compound; space group; method; remark; E_form [eV per atom]
SrIn₂SnO₆; R3̄, no. 148; hybrid DFT (HSE06); doubtful: it includes the strain energy of another functional's geometry; -1.95
C₆H₆AlIO₂; P1̄, no. 2; DFT (r2SCAN); doubtful: it includes the strain energy of another functional's geometry; -0.45
RbCuMnTe₂; I4̄m2, no. 119; WC; doubtful: it includes the strain energy of another functional's geometry; -0.38
UCo₂Si₂; P4/nmm, no. 129; DFT (PBEsol); -; -0.64